reaction Ti(N(CH3)2)2Cl2(g) + 6 SiH3Cl(g) → TiSi2(s) + 2 CH3NCH2(g) + 4 SiCl2(g) + 10 H2(g) by ωB97M-V with measured sublimation enthalpies and rev-vdW-DF2's formation energy of the solid (remark: this method missed its lab check) → change in enthalpy on reaction, ΔH, at 298 K 7.01 eV
amorphous WO3 slab with a surface OH density of 4.1 per nm², modeling the native oxide on tungsten, reaction [C2H3O2]* + Hf(NMe2)4 → NMe2* + [C2H3O2]Hf(NMe2)3 (Hf(NMe2)4 = tetrakis(dimethylamido)hafnium) at a full inhibitor layer of acetic acid (bound by AcOH + OH* → C2H3O2* + H2O; 3.4 per nm²), less one molecule per cell,, 1.46 nm² periodic slab, gas held at 10 Pa by transition-state theory on HSE06-D3(BJ)//r²SCAN+rVV10 (remark: not checked against measurements; from a constrained structure, not a true saddle; its electronic state is in doubt; may be too low, as electrons probably enter the slab's coarsely sampled conduction band; one patch of a glass that a learned potential made; with estimated vibrations) → log10 of the site-normalized net reaction rate in s⁻¹ at 150 °C, with competing channels neglected -13.9, log10 of the site-normalized net reaction rate in s⁻¹ at 250 °C, with competing channels neglected -12.3, log10 of the site-normalized net reaction rate in s⁻¹ at 350 °C, with competing channels neglected -11.2
Ru interstitial defect in hydrogenated a-C with 36 at.% H, q = +2, EF = Eg/2 above the VBM, average of the lowest-energy sites of all cells by PBEsol on r²SCAN geometries (remark: not checked against measurements; the glass is a bond-switching model) → solution energy with respect to elemental bulk Ru 5.26 eV, solution energy relative to a free Ru atom -2.50 eV
clean (0001)-oriented α-Al2O3 surface, Zn atom (bonded to 2 C, and to O and Al of the surface) of intact adsorbed ZnEt2, adsorbate coverage of 0.73 per nm² by r²SCAN on r²SCAN+rVV10 geometries (remark: at best metastable, as a reacted form is lower) → Zn Bader charge (ground state) 1.07 e, Zn Bader charge (core-hole state, incl. hole charge) 1.59 e, change in adsorbate Bader electron population from the ground state to the core-hole state (overestimates electron transfer) 0.20
an adlayer of N(CH3)2 on Si-terminated PtSi(011) (axes b < a < c), 1.58 nm² cell by RPBE//rev-vdW-DF2 (remark: not checked against measurements) → mean formation energy per adsorbate at 5.1 per nm², referenced to CH4(g), NH3(g) and H2(g) 1.86 eV
low-density amorphous InGaZnO4 (4.75 g/cm³), 96 O atoms, defect-free quenched configuration #2 by r²SCAN (remark: not checked against measurements; a learned potential made the glass) → initial-state O 1s BE shift vs. the overall O mean, averaged over the 10 atoms with 2 Ga and 1 Zn nearest neighbors 0.25 eV, initial-state O 1s BE shift vs. the overall O mean, averaged over the 4 atoms with 1 Ga and 2 Zn nearest neighbors 0.05 eV, initial-state O 1s BE shift vs. the overall O mean, averaged over the 15 atoms with 2 In and 1 Ga nearest neighbors -0.16 eV, initial-state ⟨ΔEB⟩ for O 1s (4 sites coordinated by 2 In, 1 Ga and 1 Zn, relative to ⟨EB⟩ of all O sites) 0.37 eV, initial-state O 1s BE shift vs. the overall O mean, averaged over the 5 atoms with 2 In and 2 Zn nearest neighbors -0.19 eV, average initial-state chemical shift in O 1s binding energy for the 5 sites that are 3-fold coordinated by indium, referenced to the mean over all oxygen sites 0.06 eV
Ni(PF3)4(ads) → Ni(PF3)3(ads) + PF3(ads) on NiAl(110) (Al/Ni termination, Al precoverage 12.2 nm⁻²), simulation cell of 1.64 nm² in the surface plane by RPBE//rev-vdW-DF2 (remark: the reactant is unbound in this method, so this means little) → forward activation barrier from the adsorbed reactant 1.60 eV
amorphous In-Ga oxide (In:Ga = 1:1), In atom (neighbours O at 2.10, 2.21, 2.22 and 2.28 Å; H at 1.77 Å; nearest metal Ga at 3.29 Å; 1.77 Å from the defect) at interstitial H (charge -1; as H on metal; nearest metals In at 1.8 Å, Ga at 2.7 Å, In at 2.8 Å, Ga at 2.9 Å and Ga at 3.1 Å) by HSE06 on r²SCAN geometries (remark: such values missed their lab check, which had only other elements; a learned potential made the glass; usually not the lowest form at this charge; the sign means little, as η is near 1) → nuclear quadrupole interaction constant C_Q(¹¹⁵In) 300 MHz, η (EFG) 0.99